ordered CsI0.5Br3.5 [I4/mmm, tetragonal] by DFT-HSE06 => theoretical E_g 2.31 eV
C8H10MnN12 [P-1, triclinic] by r2SCAN+rVV10 shifted to the HSE06 gap => refractive index in the long-wavelength limit 1.84, ion-clamped dielectric constant 3.38, refractive index at 589 nm 1.89, long-wavelength birefringence 0.640, double refraction for 589 nm light 0.714, threshold energy for direct absorption of 1 per micrometer 3.49 eV